First-principles data

aqueous-phase oxidation of the Ge-H bond in the GeH(GeH$_3$)$_2$-H cluster model of Ge by the HO$_2$⁻ anion, extra explicit H2O: 3, etchant: 1 mol/L, mechanism: one-step oxidation | r2SCAN-D4/SMD//B3LYP-D4 (remark: this method missed its lab check; B3LYP-D4 and ωB97M-V disagree, so the saddle may be misplaced; ωB97M-V's barriers for Ge and SiGe are far above those from measured etch rates) | maximum Gibbs energy rise from the reactants or any minimum to a later transition state at 25 °C: 73.7 kJ/mol | log10 k (Eyring, per bond, k in s⁻¹, 25 °C, 1 M etchant): -0.1
the aqueous cleavage of the Ge-H bond of GeH(GeH3)F-H (a cluster model of germanium) by water, 3 further explicit waters, in pure water, an alternative to the lowest path found, direct path with no adduct | LC-ωPBE-D3(BJ)/SMD//B3LYP-D4 (remark: this method missed its lab check; ωB97M-V's barriers for Ge and SiGe are far above those from measured etch rates) | maximum Gibbs energy rise from the reactants or any minimum to a later transition state at 25 °C: 144.9 kJ/mol
aqueous cleavage of the Si-Si bond of SiF-Si across the dimer of a nine-atom cage cut from Si(100) and capped with H (a cluster model of silicon) by F⁻, 3 added explicit waters, c(etchant) = 1 mol/L, associative path instead of the lowest path located | ωB97M-V/C-PCM//B3LYP-D4 (remark: this method missed its lab check; rough, as a constrained structure stands in for a saddle) | maximum Gibbs energy rise from the reactants or any minimum to a later transition state at 25 °C: 40.5 kJ/mol
Si-N bond scission by aqueous H$_2$SO$_4$ in Si(NHSiH$_3$)$_2$F-NHSiH$_3$ (a model cluster for Si3N4), with 3 extra waters treated explicitly, 1 mol L⁻¹ preassembled etchant, via an associative path other than the lowest path identified | ωB97M-V/C-PCM//B3LYP-D4 (remark: this method missed its lab check; ωB97M-V's Si-N barriers are far below those from measured etch rates) | maximum Gibbs energy rise from the reactants or any minimum to a later transition state at 25 °C: 42.4 kJ/mol